Calculated properties

* Au₃Pt₂ [I4/mmm]: OFR2 density of states within about 0.2 eV of the Fermi level 0.527 states/eV per atom
* NbO₄Rb₃ [I-42m]: DFT (r2SCAN) theoretical band gap 3.74 eV
* LiNaTe₂Zn [P3m1]: DFT-PBEsol electron effective mass 0.11 m_e
* ordered In₀.₂₅Al₀.₇₅Sb [Fmmm]: DFT (LDA) density of states within about 0.2 eV of the Fermi level 0.562 states/eV per atom